DFT results

Bi4O7 (space group P-1), +1.5% biaxial strain in the (100) plane by PBEsol (remark: doubtful) → mean electronic relative permittivity 7.068, long-wavelength refractive index (mean over directions) 2.659
TaZrMo$_2$P$_4$ (space group Pmm2, No. 25), lattice fixed to that of TaNbMo$_2$P$_4$ by mBEEF → theoretical band gap 0.00 eV